DFT results

* tetragonal (P4mm) PbZr0.5Ti0.5O3(001) sandwiched between short-circuited Cr(001) electrodes, 16 cation planes thick, ending in (Zr,Ti)O2 below and PbO above, ordered alloy, bcc Cr strained to fit the film, abrupt single-domain model, at the bottom electrode: LDA on r2SCAN+rVV10 geometries (remark: the same calculation in r2SCAN+rVV10 missed its lab check; sensitive to spin; a band edge may be pinned at the Fermi level; carriers spilled into the film in r2SCAN+rVV10, so barriers and fields reflect a pinned band edge, not the interface; electrons in the film probably pin an interface's barrier; includes any change in the interface's bonding) change in electron Schottky barrier height on polarization reversal (P away from minus toward the electrode) 0.43 eV
* a shorted capacitor of tetragonal (P4mm) BaTiO3 (001) between Pt(001) electrodes, 17 cation planes thick, ending in BaO, fcc Pt strained to fit the film, abrupt single-domain model, with Pb in place of all the outermost cations at its top interface, at the top electrode: TASK on r2SCAN+rVV10 geometries (remark: the same calculation in r2SCAN+rVV10 missed its lab check; includes any change in the interface's bonding) change in electron Schottky barrier height on polarization reversal (P away from minus toward the electrode) 0.23 eV